Computed values

crystal & symmetry & method & remark & mixing energy relative to Cu2Pd5 and Cu2Ni5 in the C2/m structure [meV atom⁻¹] \\
\hline
monoclinic Cu2Ni3Pd2 & Cm, No. 8 & LDA & doubtful: it includes the strain energy of another functional's geometry & 36.07 \\